Calculated properties

isolated slab with 8 metal-atom layers built from bulk P42/nmc ZrO2 in the (112) orientation, indexed using lattice parameters 3.6, 3.6 and 5.2 Å, applied biaxial strain of -3%, nothing adsorbed
functional: HSE06 on r²SCAN+rVV10 geometries
remark: not checked against measurements; it may have no barrier to the lower form; only metastable; the k-mesh can miss a band edge
EA (bulk band edge, mean of both faces): 2.13 eV